DFT (PBEsol) predicts that the 2H-copper(I) gallium oxide(10-10) surface [P63/mmc, no. 194] (7.6 Å film) (remark: doubtful: it includes the strain energy of another functional's geometry) has a surface energy γ of 1.00 J m⁻². PBEsol+D3(BJ) gives the (110) surface of GeSiO4 [I41md] (8.6 Å film) (remark: doubtful: it includes the strain energy of another functional's geometry) a surface energy γ of 1.61 J m⁻². PET-MAD-S 1.6 (machine-learned potential) gives the Sc5InN6(100) surface [C2/m, no. 12] (4.8 Å film) a surface energy γ of 3.29 J m⁻². optB88-vdW predicts that a (110)-oriented surface of InSb (indium monoantimonide) (9.2 Å film) (remark: doubtful: it includes the strain energy of another functional's geometry) has a surface energy γ of 0.48 J m⁻². DFT-LDA gives the (100) surface of Ga5P2As3 [Imm2] (7.9 Å film) (remark: doubtful: it includes the strain energy of another functional's geometry) a surface energy γ of 0.86 J m⁻². DFT (PBE) predicts that the (111) surface of L12 MnPt3 [Pm-3m] (8.9 Å film) (remark: doubtful: it includes the strain energy of another functional's geometry) has a surface energy γ of 1.57 J m⁻². r2SCAN meta-GGA predicts that a (11-20)-oriented surface of LaYO3 (lanthanum yttriate) [P-3m1, no. 164] (3.8 Å film) has a surface energy γ of 1.08 J m⁻². SevenNet-0 (machine-learned potential) gives the (010) surface of WMo3 [Cmmm] (6.7 Å film) a surface energy γ of 3.13 J m⁻².